DFT results

When the (100) Ti$_4$CO$_5$ surface [C2/m, monoclinic] (18.3 Å film) is calculated with GGA-PBEsol, the density of states within about 0.2 eV of the Fermi level is 0.350 states/eV per atom. When the (110) facet of TiFeCuAl intermetallic [F-43m, cubic] (12.4 Å film) is calculated with HSE, the density of states within about 0.2 eV of the Fermi level is 0.528 states/eV per atom.